Computed values

[r²SCAN on HSE06 geometries] cubic yttrium oxide, calcium dopant on an yttrium site, charge 0, spin 1/2, on the Y site with 6 O at a mean 2.28 Å, about C1 symmetry, nucleus: Ca with 6 O at 2.29 to 2.52 Å, part of the defect, 2.52 Å from the atom with the most spin (remark: a lower, rearranged state exists): CQ(⁴³Ca) = -4.16 MHz, spin density integrated over the atom's Voronoi cell = -0.002 electrons
[HSE] β-gallium oxide, calcium dopant on a gallium site, charge 0, spin 1/2, on the Ga site with 6 O at a mean 2.00 Å, about C1 symmetry, nucleus: Ca with 6 O at 2.14 to 2.32 Å, part of the defect, 2.32 Å from the atom with the most spin: CQ(⁴³Ca) = -3.97 MHz, asymmetry of the EFG tensor = 0.40, spin density integrated over the atom's Voronoi cell = -0.001 electrons, PAW-sphere s spin population of the atom = -0.001 electrons, integrated d spin density inside the atomic PAW sphere = -0.001 electrons
[DD-PBE0 on HSE06 geometries] alpha-gallium nitride, calcium dopant on a gallium site, charge +1, spin 1, about Cs symmetry, nucleus: Ca with 4 N at 2.19 to 2.26 Å, part of the defect, 2.26 Å from the atom with the most spin (remark: the sign means little, as η is near 1): CQ(⁴³Ca) = -3.07 MHz
[DD-PBE0 on HSE06 geometries] sapphire (alumina), calcium dopant on an aluminum site complexed with a lanthanum dopant on an aluminum site, charge 0, spin 1/2, about C1 symmetry, nucleus: Ca with 6 O at 2.03 to 2.47 Å, part of the defect, 2.47 Å from the atom with the most spin: CQ(⁴³Ca) = -6.16 MHz, spin density integrated over the atom's Voronoi cell = -0.005 electrons